DFT results

Hf6C3N2O [C2/m], (100) surface, 13.7 Å film by WC → WF 2.69 eV
MgNi5, (010) film, about 11 Å thick, with Pt for the outermost Ni by mBEEF (remark: doubtful) → WF 5.49 eV
NiCu8Ga6 [R-3], (0001) surface, 9.9 Å thick film by r2SCAN → WF 4.27 eV
Ca2MgPd2 [Immm], (010) surface, 11.7 Å thick film by PBEsol → WF 3.34 eV
Ca6NiAs2 [P-62m], (10-10) surface, 13.6 Å thick film by r2SCAN → WF 2.45 eV
Sc2IrCo [Fm-3m], (110) surface, 11.1 Å thick film by LDA → WF 4.29 eV
Ca5Pd4Ag [P4/mmm], (101) surface, 13.7 Å thick film by r2SCAN → WF 3.38 eV
VHfTaC3 [I4mm], (100) surface, 9.4 Å thick film by r2SCAN → WF 3.79 eV
Ti2Ru [Cmcm], (010) surface, 6.6 Å film by PBEsol → WF 4.42 eV
SrAg2In5 [Immm], (010) surface, 12.2 Å thick film by HSE06 → WF 4.00 eV
MoReS4 [C2/m], nanosheet, 1-layer slab by rev-vdW-DF2 → WF 5.91 eV
ScGe2 [Cmcm], (001) surface, 5.7 Å thick film by HISS → WF 3.91 eV
TiNb2As [I-4], (100) surface, 10.2 Å thick film by r2SCAN → WF 3.78 eV
CaAuZn2, (010) film, about 10 Å thick (on the ordered crystal's own axes), with Li for the outermost Ca by HSE06 → WF 3.60 eV
SrIr2Si2 [I4/mmm], (100) surface, 12.3 Å film by LDA → WF 4.25 eV
TiMo2, (110) slab, thickness ~11 Å, Nb replacing the outermost Ti atoms by optB88-vdW → WF 4.61 eV
CeNi2Si2 [I4/mmm], (100) surface, 4.0 Å thick film by HSE06 → WF 3.96 eV
Zr3Zn2O [P4132], (001) surface, 5.4 Å film by optPBE-vdW → WF 3.65 eV
Sc2CoIn [P4/mmm], (110) surface, 8.9 Å thick film by vdW-DF2 (remark: doubtful) → WF 4.08 eV
Rh2ZnB [Cmcm], (110) surface, 8.4 Å thick film by r2SCAN → WF 4.19 eV
Ta5VMo4 [P4/mmm], (110) surface, 9.0 Å thick film by WC → WF 4.41 eV
TaCo [Cmcm], (010) surface, 8.3 Å film by AM05 → WF 3.45 eV
MgY3Pd2CuAl2 [Amm2], (110) surface, 3.8 Å thick film by HSEsol → WF 2.85 eV
WPd5Cu4 [P4/mmm], (110) surface, 5.9 Å thick film by PBEsol → WF 5.02 eV